DFT results

Se on O's site in wurtzite ZnO (P63mc) (net spin 1 μB at charge +1 and 0 μB at charge 0) was studied in HISS (remark: such barriers missed their lab check, and real ones can be far lower), where its classical capture barrier from the configuration-coordinate curves (electron capture at charge +1) equals 1.16 eV, its Marcus capture barrier (electron capture at charge +1) equals 1.49 eV and its Marcus capture barrier (hole capture at charge 0) equals 0.00 eV.
Within HSE06, Al substituting for Si neighboring a C vacancy (AlSi–VC) in 4H-silicon carbide (P6_3mc) (on the hexagonal site of C and the quasi-cubic site of Si, net spin 1 μB at charge 0 and 0 μB at charge -1) (remark: the spin is unsure; such barriers missed their lab check, and real ones can be far lower) is found to have a classical capture barrier from the configuration-coordinate curves (electron capture at charge 0) of 0.05 eV, a Marcus capture barrier (electron capture at charge 0) of 0.02 eV, a classical capture barrier from the configuration-coordinate curves (hole capture at charge -1) of 1.93 eV and a Marcus capture barrier (hole capture at charge -1) of 1.71 eV.
Within DD-r²SCAN, Al substituting for Zr neighboring a H interstitial (Al_Zr–H_i) in ordered Hf0.5Zr0.5O2 (Pc) (net spin 1 μB at charge -1 and 0 μB at charge -2, in a metastable form at charge -1) (remark: one charge is never the lowest (negative U); the host also self-traps holes; such barriers missed their lab check, and real ones can be far lower) is found to have a classical capture barrier from the configuration-coordinate curves (hole capture at charge -2) of 0.26 eV and a Marcus capture barrier (hole capture at charge -2) of 0.05 eV.
F substituting for O neighboring a H interstitial (F_O–H_i) in α-alumina (net spin 0 μB at charge +2 and 1 μB at charge +1, in a metastable form at charge +2) was studied in r2SCAN (remark: one charge is never the lowest (negative U); the pair isn't bound at some charges; one vibration describes it poorly; such barriers missed their lab check, and real ones can be far lower), where its classical capture barrier from the configuration-coordinate curves (hole capture at charge +1) equals 0.09 eV.